{"compound": "α-quartz SiO2(0001), geminal silanol density 9.7 nm⁻²", "system": "band of the antisymmetric Si-O stretch of O bonded to two Si (one mode per cell) at the reacting site after the step O-H* + SiMe3(NMe2) → O-SiMe3* + HNMe2, 1.4 nm² cell", "method": "rev-vdW-DF2", "remark": "the product may have lower forms", "mean length of the stretching bonds [Å]": 1.657}
{"compound": "wurtzite AlN", "system": "complex of an Y substitutional on Al and a Sc substitutional on Al, in its lowest form at each charge", "method": "hybrid DFT (HSE06)", "remark": "the pair may not be bound; a charge isn't stable at this strain; not checked against measurements", "transition level above the valence band top at +2% biaxial strain in the (001) plane (+1/0) [eV]": -0.092}
{"compound": "amorphous form of In2O3", "system": "In atom (bonded to 5 O at 2.07 to 2.32 Å), defect-free, quenched sample 5", "method": "r²SCAN with semicore states", "remark": "such values missed their lab check, which had only other elements; a learned potential made the glass; the sign means little, as η is near 1", "quadrupole coupling C_Q of ¹¹⁵In [MHz]": 108}
{"compound": "short-circuited Ag(001)/PbTiO3(001)/Ag(001) capacitor with a tetragonal P4mm film", "system": "16 cation planes thick, ending in TiO2 below and PbO above, fcc Ag strained to fit the film, abrupt single-domain model, polarized toward the top interface, at the interface that the polarization points toward", "method": "r²SCAN+rVV10", "remark": "not checked against measurements; the electrode is strained by up to 5.0%", "areal density of contacts from the film's Pb to the electrode's Ag [per nm²]": 6.6, "shortest length of contacts from the film's Pb to the electrode's Ag [Å]": 2.82, "mean length of contacts from the film's Pb to the electrode's Ag [Å]": 2.82}
{"compound": "InGaZnO4 (amorphous, quench rate = 270 K/ps)", "system": "Ga atom (bonded to 4 O; 2.54 Å from the defect) at an O vacancy with one H 4.6 Å away (charge +1; as H on metal; the missing O was bonded to 1 In and 3 Zn; the metals nearest to the vacant site are Zn at 1.9 Å, Zn at 2.3 Å, In at 2.6 Å, Zn at 2.9 Å and Ga at 3.2 Å)", "method": "LAK on r²SCAN geometries", "remark": "such values missed their lab check; a learned potential made the glass; includes a lasting rearrangement of the glass; the sign means little, as η is near 1", "quadrupole coupling C_Q of ⁷¹Ga [MHz]": -18.0}
{"compound": "bare Ge(100), with buckled dimers (p(2×2))", "system": "one impact of a neutral 50 eV Ar atom, incident along the normal, aimed at a point 0.1 Å from the middle of the widest gap between the top atoms, on a line that passes 1.88 Å from Ge 1.6 Å below the top and 0.26 Å from Ge 3.0 Å below the top, slab at 0 K, depths below the host's highest atom, negative above it", "method": "r²SCAN molecular dynamics", "remark": "one trajectory, not a mean", "distance from the projectile to its nearest atom (at 0.8 fs) [Å]": 3.90, "distance from the projectile to its nearest atom (at 5 fs) [Å]": 3.58, "distance from the projectile to its nearest atom (at 9.2 fs) [Å]": 3.16, "distance from the projectile to its nearest atom (at 13.4 fs) [Å]": 2.67, "distance from the projectile to its nearest atom (at 17.7 fs) [Å]": 2.27, "distance from the projectile to its nearest atom (at 22.1 fs) [Å]": 1.95}
{"compound": "BAs", "space_group": "#216", "system": "Y substituting for B at the (111) coherent twin boundary, a rotation twin, charge 0", "method": "HSE06 on r²SCAN geometries (VASP)", "remark": "not checked against measurements", "segregation energy (on the site nearest the fault plane, negative if bound) [eV]": 0.037, "segregation energy (on the lowest site near the fault, negative if bound) [eV]": -0.214}
{"compound": "bare NiAl(110)", "system": "ordered monolayer of the thiol C10H5F17S (R-SH → RS* + ½ H2, R = 1H,1H,2H,2H-perfluorodecyl)", "method": "r²SCAN+rVV10 on rev-vdW-DF2 geometries", "remark": "not checked against measurements; a small difference, which magnifies errors", "reaction energy per added molecule (on going from 2.47 to 2.89 per nm², negative if favourable) [eV]": -2.2, "reaction energy per added molecule (on going from 2.89 to 3.46 per nm², negative if favourable) [eV]": -2.6}
{"compound": "Mo3Si", "space_group": "#223", "system": "Cr3Si-type structure, in shear on (011) along [100], other stresses relaxed", "method": "DFT (r2SCAN)", "strain energy (at 21% shear strain) [meV/atom]": 222.2, "strain energy (at 24.5% shear strain) [meV/atom]": 292.0}
{"compound": "Cu incorporated on an interfacial Sc lattice site in a commensurate Al3Sc(111)/Ru(0001) heterostructure", "system": "one solute atom per 0.87 nm², matched at 3:13 surface cells, rotated by 16.1°, Ru strained by 2.7% and 2.7%", "method": "RPBE", "remark": "the same calculation in r2SCAN missed its lab check; an idealized interface, with no sites tried inside the Ru; the conductor would break within itself first", "Rice-Wang change in the work of separation per solute atom (negative if embrittling) (solute on the Ru fracture surface) [eV]": 1.75}
{"compound": "clean InP(110)", "system": "N atom (in N2, which has no bond to the surface; bonded to N; one of 2 alike) of reacted N2O (split into N2 (with no bond to the surface) and O (on P)), coverage 0.68 per nm²", "method": "HSE06 ΔSCF on r²SCAN+rVV10 geometries", "remark": "not checked against measurements; other products may be lower; less sure, as electrons probably drifted into a level that the hole pulls down; a charge-transfer final state, so the main line may lie higher", "core-level N 1s binding-energy shift (relative to N bonded to N in gaseous N2O) [eV]": -2.12}
{"compound": "IrSi", "space_group": "#62", "system": "I interstitial migration, at rest I takes a site of Si and pushes that atom out, in the fastest direction, along [001], under 1 bar each of HI and H2, as if the solution stayed dilute and no compound formed", "method": "r²SCAN + harmonic transition-state theory", "remark": "not checked against measurements; the lowest interstitial has a host atom off its site, which may take a high barrier to reach; the small cell strains the interstitial, raising its energy; the small cell strains the saddle, raising its energy; one saddle of the network is mostly a move of host atoms, with an assumed prefactor; a lower path may have been missed; reaching this path from the most stable site may cost more", "log10 of the permeability in atoms/(m s) (100 °C)": -104.7, "log10 of the permeability in atoms/(m s) (400 °C)": -50.6, "log10 of the permeability in atoms/(m s) (800 °C)": -25.5}
{"compound": "S-doped layered hexagonal Zn0.67Mg0.33O, held flat, with S on 2.08% of anion sites", "system": "stress-free, one quasi-random Zn32Mg16O47S cell", "method": "HSE06 on r²SCAN+rVV10 geometries", "remark": "not checked against measurements", "highest filled level relative to the wurtzite phase's (aligned at the anions) [eV]": 0.13, "lowest empty level relative to the wurtzite phase's (aligned at the anions) [eV]": 0.10}
{"compound": "periclase (MgO)", "system": "Ar interstitial migration, path: the lowest for long-range travel, charge 0", "method": "DFT (r2SCAN)", "remark": "not checked against measurements", "migration barrier [eV]": 0.49}
{"compound": "atomic H adsorbed on Al/Rh-terminated RhAl(110) precovered with 13.8 H per nm²", "system": "1.01 nm² cell", "method": "optB88-vdW//rev-vdW-DF2", "remark": "the same calculation in rev-vdW-DF2 missed its lab check on clean surfaces", "formation energy (against H2(g)) [eV]": 0.01, "change in adsorption energy from the clean surface (positive if weaker) [eV]": 0.44}
{"compound": "fluorinated (-111) facet of m-HfO2 carrying 18.3 F per square nanometre", "system": "reaction Hf(Me2amd)2* + F* + H(Me2amd)(g) → Hf(Me2amd)3* + HF(g) (Me2amd = N,N'-dimethylacetamidinate) at a top Hf atom (originally bonded to 6 F; already out on the surface, 6.3 Å from its lattice site), in a rebuilt form of the surface, 1.31 nm² cell", "method": "r²SCAN+rVV10", "remark": "not checked against measurements; includes a rearrangement of the surface; the surface has many rebuilt forms, and lower ones may exist; the surface is metastable, as it has a lower form", "reaction energy of the ligand's uptake [eV]": 0.49}
{"compound": "a-HfO2 (6.7 F/nm²)", "system": "surface Hf atom (bonded to 5 O and F, and to F of the adsorbate; 3.3 Å below the adsorbate-free surface's top heavy atom) beside intact adsorbed SiF4, coverage 0.84 per nm²", "method": "HSE06 ΔSCF on r²SCAN+rVV10 geometries", "remark": "its lab check passed, but had no case like this; one small patch, and a learned potential made the glass; the surface is metastable, as it has a lower form; its calibration, in a metal, may not carry over; a bond of the surface opens; less sure for a transition metal in a compound", "core-level Hf 4f7/2 binding energy (from the vacuum level of the adsorbate-free surface, calibrated to one measured line) [eV]": 22.54}
{"compound": "CuAu-type InGaAs2", "system": "Si substitutional on In, In and Ga in alternate (001) planes (the real alloy is mostly random), charge +1, D2d symmetry, local vibrational mode: the 2nd highest of 2, 2-fold degenerate", "method": "HSE06 at r²SCAN's lattice", "harmonic wavenumber (64-site cell, one k-point) [cm-1]": 360}
{"compound": "ScAl", "space_group": "Pm-3m", "system": "Pd migration by the vacancy mechanism, on Sc's site, paired with a vacancy of Sc, rich limits set by the pure elements or spontaneous vacancies, ignoring other compounds", "method": "optB86b-vdW on r²SCAN geometries", "remark": "the same calculation in r2SCAN missed its lab check; the whole cell distorts, so it may depend on the cell's size; may not be converged with the cell's size; an upper bound; diffusion in real samples may be far faster", "activation energy of diffusion with equilibrium vacancies (Sc-rich) [eV]": 2.60, "activation energy of diffusion with equilibrium vacancies (Al-rich) [eV]": 1.65}
{"compound": "rutile SnO2", "space_group": "#136", "system": "complex of a Ta substitutional on Sn and a Ga substitutional on Sn, charge +1, spin 1/2, about Cs symmetry, nucleus: Sn with 6 O at 2.03 to 2.21 Å, 2.21 Å from the atom with the most spin", "method": "DD-PBE0 on HSE06 geometries", "net spin on the atom (in its Voronoi cell) [electrons]": -0.006}
{"compound": "Pb2ZrTiO6", "space_group": "#160", "system": "interstitial Pt atom", "method": "HSE06 + a hydrogenic model with r²SCAN's band mass", "remark": "a lower state may be missing; spin-orbit coupling matters here, and is left out; less sure for a partly filled d or f shell; the host's gap is unsure; this method missed its lab check", "transition level above valence band (+1/0) [eV]": 3.92, "transition level below conduction band (+1/0) [eV]": 0.00}
{"compound": "gaseous Mo(PF3)3", "system": "name: tris(trifluorophosphine)molybdenum", "method": "G0W0@ωB97X-D3(BJ)//ωB97X-D3(BJ)", "remark": "not checked against measurements", "binding energy of occupied level 7 (counted from the highest, with levels of like energy grouped) [eV]": 16.1, "binding energy of occupied level 8 (counted from the highest, with levels of like energy grouped) [eV]": 16.9, "binding energy of occupied level 9 (counted from the highest, with levels of like energy grouped) [eV]": 17.9, "binding energy of occupied level 10 (counted from the highest, with levels of like energy grouped) [eV]": 18.6, "binding energy of occupied level 11 (counted from the highest, with levels of like energy grouped) [eV]": 18.9, "binding energy of occupied level 12 (counted from the highest, with levels of like energy grouped) [eV]": 19.0}
{"compound": "α-Al2O3", "space_group": "R-3c", "system": "N on O's site next to Y on Al's site, charge 0, spin 1/2, about C1 symmetry, nucleus: Al with 5 O at 1.83 to 1.99 Å and 1 N at 1.92 Å, 1.92 Å from the atom with the most spin", "method": "r²SCAN on HSE06 geometries", "net spin on the atom (in its Voronoi cell) [electrons]": -0.001}
{"compound": "amorphous InGaZnO_x (In/Ga/Zn molar ratio 1/2/1)", "system": "O atom (neighbours Ga at 1.85 Å (which has 4 O), Zn at 1.88 Å (4 O), In at 2.09 Å (5 O)), defect-free, quenched sample 8, rearranged to a lower form, 1 eV broadening, energy scale calibrated to ZnO's measured peak", "method": "r²SCAN with half a core hole", "remark": "such values missed their lab check; a learned potential made the glass", "onset of the O K-edge absorption (where the cross-section reaches 0.25 Mb) [eV]": 532.07, "centroid of the O K-edge absorption (over 528 to 548 eV) [eV]": 538.83, "peak energy of the O K-edge absorption (1st of 4 peaks) [eV]": 534.4, "peak energy of the O K-edge absorption (2nd of 4 peaks) [eV]": 536.3, "peak energy of the O K-edge absorption (3rd of 4 peaks) [eV]": 537.8, "peak energy of the O K-edge absorption (4th of 4 peaks) [eV]": 544.9}